DFT results

- C₆H₈FNO₂ (P4₁): rVV10 ΔH_f -0.34 eV atom⁻¹